First-principles data

Crystal, Space group, Functional, Result
ScPt2Ga, "P6_3/mmc, No. 194", PBEsol, E_form -1.03 eV atom⁻¹
FrBe2BO3F2, "R32, No. 155", r²SCAN, volume 14.1 Å³ per atom